bimolecular gas-phase insertion step SiHCl + SiH(CH3)3 → CH3Si(CH3)2SiH2Cl by r²SCAN-D4//ωB97X-D3(BJ) => ΔH of reaction at 298 K -204.7 kJ mol⁻¹
gas-phase reaction AsI3 + H2O → AsI2(OH) + HI by ωB97M(2)//PBE0-D3(BJ) (remark: not checked against measurements) => enthalpy change of the reaction at 298 K 46.8 kJ mol⁻¹
the gas-phase protolysis NbF5 + HI → NbF4I + HF by PBE0-D3(BJ)//ωB97X-D3(BJ) (remark: the same calculation in ωB97M-V missed its lab check on transition metals' reaction enthalpies) => ΔH of reaction at 298 K 35.9 kJ mol⁻¹
gas-phase reaction CH3C(CH2)OH → CH2C(CH2)OH + H by r²SCAN+rVV10//PBE0-D3(BJ) (remark: not checked against measurements) => molar reaction enthalpy at 298 K 353.1 kJ mol⁻¹
gas-phase reaction HfCpCl3 + SiF(OH)(OSiH3)2 → Hf(OSiF(OSiH3)2)Cl3 + CpH, second reactant: a molecular model of a silanol beside a fluoride; surface modeled: silica by ωB97M-V//ωB97X-D3(BJ) (remark: not checked against measurements) => ΔH of reaction at 298 K 9.0 kJ mol⁻¹, reaction Gibbs free energy (T = 100 °C, p = 1 bar) 22.6 kJ mol⁻¹, reaction Gibbs free energy (T = 200 °C, p = 1 bar) 26.5 kJ mol⁻¹, reaction Gibbs free energy (T = 300 °C, p = 1 bar) 30.6 kJ mol⁻¹, reaction Gibbs free energy (T = 400 °C, p = 1 bar) 34.7 kJ mol⁻¹
vapor-phase ligand metathesis of In(CH3)3 with SiH2I2 giving In(CH3)2I and SiH2ICH3 by PBE0-D3(BJ)//ωB97X-D3(BJ) (remark: not checked against measurements) => ΔH of reaction at 298 K -114.5 kJ mol⁻¹
vapor-phase ligand metathesis of MoI4 with AlH3 giving MoHI3 and AlH2I by CCSD(T)//ωB97X-D3(BJ) (remark: not checked against measurements) => ΔH of reaction at 298 K -19.1 kJ mol⁻¹
gas-phase reaction Rh(allyl)(chd) + NH3 → Rh(NH2)(chd) + propene, chd: 1,3-cyclohexadiene by r²SCAN-D4//PBE0-D3(BJ) (remark: not checked against measurements) => enthalpy change of the reaction at 298 K 74.9 kJ mol⁻¹